Q: What does SG4 give for the tetragonal intermetallic Co4AgAl5 (110) surface (space group P4/mmm, #123) (6.0 Å thick layer)?
A: The computed band gap is 0.00 eV.

Q: What does HSE give for the cubic intermetallic PtCuAl (110) surface (space group F-43m, #216) (6.1 Å thick layer)?
A: The computed band gap is 0.00 eV.